DFT results

Au5InGe (space group P4/mmm) was studied in GAM, where its density of states N(E) averaged over approximately EF ± 0.4 eV equals 0.306 states/eV per atom.
Within HSE06, Ta3NbP4 (space group Imm2) is found to have a density of states N(E) averaged over approximately EF ± 0.4 eV of 0.131 states/eV per atom.